First-principles data

DFT (r2SCAN) gives Zr2TiNiPd3As4 in Pm a quadrupole coupling size (Ni) of 9.72 MHz and a highest NQR line (Ni) of 4.99 MHz.
r²SCAN+rVV10 predicts that F12MgSb2 in C2, no. 5 has a quadrupole coupling size (Sb) of 77.2 MHz and a highest NQR line (Sb) of 23.0 MHz.
r²SCAN+rVV10 predicts that SrZrBi in P4/nmm has a quadrupole coupling size (Zr) of 16.2 MHz, a highest NQR line (Zr) of 4.84 MHz, a field gradient Vzz (Bi) of 11.6 ×10²¹ V/m², a field gradient's asymmetry (Bi) of 0.00, a quadrupole coupling size (Bi) of 119 MHz and a highest NQR line (Bi) of 19.8 MHz.
r²SCAN+rVV10 predicts that GaGeSb in R-3m has a quadrupole coupling size (Ge) of 1.86 MHz, a highest NQR line (Ge) of 0.310 MHz, a field gradient Vzz (Sb) of 20.7 ×10²¹ V/m², a field gradient's asymmetry (Sb) of 0.00, a quadrupole coupling size (Sb) of 272 MHz and a highest NQR line (Sb) of 81.5 MHz.